DFT results

orthorhombic Sc4InAl [Amm2, orthorhombic]
functional: HSE06
average DOS within approximately ±0.4 eV of the Fermi level: 0.873 states/eV per atom

orthorhombic MoSe3 [Imma, orthorhombic]
functional: PBEsol
average DOS within approximately ±0.4 eV of the Fermi level: 0.646 states/eV per atom
maximum zone-centre phonon frequency ω_max of the modelled cell: 279.5 cm⁻¹

HfTi4S4Se6 [P3m1], -2.4% uniaxial strain along [1-100]
functional: rVV10
average DOS within approximately ±0.4 eV of the Fermi level: 0.369 states/eV per atom
E_strained − E_unstrained: 4.158 meV/atom
uniaxial tensile stress (negative in compression): -2.547 GPa

orthorhombic CaTi2O4 [Cmcm, orthorhombic]
functional: SOGGA11
average DOS within approximately ±0.4 eV of the Fermi level: 0.455 states/eV per atom

tetragonal IrNiCuAl3 [P4mm, tetragonal]
functional: PBEsol
average DOS within approximately ±0.4 eV of the Fermi level: 0.268 states/eV per atom
maximum zone-centre phonon frequency ω_max of the modelled cell: 407.5 cm⁻¹

orthorhombic Ti2Ni5Pd [C222, orthorhombic]
functional: PBEsol
remark: doubtful: it relaxed to a cell whose proportions differ from the given one's by over 8%
average DOS within approximately ±0.4 eV of the Fermi level: 0.952 states/eV per atom
Voigt–Reuss–Hill shear modulus: 88.70 GPa
Hill Young's modulus EH: 233.2 GPa
maximum zone-centre phonon frequency ω_max of the modelled cell: 281.2 cm⁻¹
mixing enthalpy with respect to I4/mmm TiPd3 and I4/mmm TiNi3: 26.04 meV/atom
ν_VRH: 0.315

Sc2Ru3Ir [R-3m]
functional: PBEsol
average DOS within approximately ±0.4 eV of the Fermi level: 0.967 states/eV per atom

orthorhombic Ba4Pt2ZnCuSb4 [Imm2, orthorhombic]
functional: rev-vdW-DF2
average DOS within approximately ±0.4 eV of the Fermi level: 0.273 states/eV per atom

monoclinic MgCu2Ga [C2/m, monoclinic]
functional: optPBE-vdW
average DOS within approximately ±0.4 eV of the Fermi level: 0.288 states/eV per atom

orthorhombic Fe3Cd [Cmmm, orthorhombic]
functional: WC
remark: doubtful: the cells may differ in a second way, such as a distortion that only some of them made, so their differences needn't come from the stated change
average DOS within approximately ±0.4 eV of the Fermi level: 0.847 states/eV per atom
spin polarisation in the vicinity of the Fermi level: -44.77 %

triclinic CrWCl4F2 [P-1, triclinic]
functional: PBEsol
average DOS within approximately ±0.4 eV of the Fermi level: 0.616 states/eV per atom
spin polarisation in the vicinity of the Fermi level: -27.52 %
maximum atom-resolved spin moment: 2.800 μ_B
mixing enthalpy with respect to R-3 CrWF6 and R-3 CrWCl6: 21.42 meV/atom

TiNbS [P4/nmm]
functional: vdW-DF3-opt2
average DOS within approximately ±0.4 eV of the Fermi level: 0.650 states/eV per atom

monoclinic Pd5Zn [C2/m, monoclinic]
functional: HSE06
average DOS within approximately ±0.4 eV of the Fermi level: 0.792 states/eV per atom

monoclinic AgMnO2 [P2/c, monoclinic]
functional: GAM
average DOS within approximately ±0.4 eV of the Fermi level: 0.348 states/eV per atom
maximum atom-resolved spin moment: 3.132 μ_B

Al2Sn2SeS3 [Fmm2]
functional: AM05
average DOS within approximately ±0.4 eV of the Fermi level: 0.282 states/eV per atom
mixing enthalpy with respect to I4/mcm AlSnS2 and I4/mcm AlSnSe2: -0.457 meV/atom

Ti2WAl3 [P2/m]
functional: N12
average DOS within approximately ±0.4 eV of the Fermi level: 0.616 states/eV per atom

monoclinic Nb5Co [P2/m, monoclinic]
functional: HISS
average DOS within approximately ±0.4 eV of the Fermi level: 0.685 states/eV per atom

cubic Co6SiGe [Fm-3m, cubic]
functional: BLYP
average DOS within approximately ±0.4 eV of the Fermi level: 1.584 states/eV per atom
spin polarisation in the vicinity of the Fermi level: -60.43 %
maximum atom-resolved spin moment: 1.042 μ_B

Nb3Ir [Pm-3n]
functional: OFR2
average DOS within approximately ±0.4 eV of the Fermi level: 0.748 states/eV per atom

monoclinic Ca3Mg3La4 [P2/m, monoclinic]
functional: r2SCAN
remark: doubtful: the cells may differ in a second way, such as a distortion that only some of them made, so their differences needn't come from the stated change
average DOS within approximately ±0.4 eV of the Fermi level: 1.120 states/eV per atom
maximum zone-centre phonon frequency ω_max of the modelled cell: 204.7 cm⁻¹

Nb2Cr3Mo [R-3m]
functional: PBEsol
average DOS within approximately ±0.4 eV of the Fermi level: 1.155 states/eV per atom
Voigt–Reuss–Hill shear modulus: 55.09 GPa
Hill Young's modulus EH: 153.6 GPa
maximum zone-centre phonon frequency ω_max of the modelled cell: 402.3 cm⁻¹
mixing enthalpy with respect to Fd-3m NbCr2 and Fd-3m NbMo2: 23.98 meV/atom
ν_VRH: 0.394

monoclinic NiPt2B3 [C2/m, monoclinic]
functional: r2SCAN+rVV10
average DOS within approximately ±0.4 eV of the Fermi level: 0.244 states/eV per atom
mixing enthalpy with respect to R-3m PtB and R-3m NiB: -7.621 meV/atom

monoclinic In2Al5N4As3 [Cm, monoclinic], constrained to the In2Ga5N4As3 lattice
functional: HSE06
average DOS within approximately ±0.4 eV of the Fermi level: 0.043 states/eV per atom

orthorhombic BaCu2In [Pmma, orthorhombic]
functional: LDA
average DOS within approximately ±0.4 eV of the Fermi level: 0.586 states/eV per atom